Computed values

Compound, Symmetry, Method, Hole mass (harmonic mean over directions) [m_e], Energy of mixing from AlGaAs2 and AlGaP2 in the Cm structure [meV/atom]
Al3Ga3As4P2, "Cm, monoclinic", DFT-PBEsol, 0.208, 12.12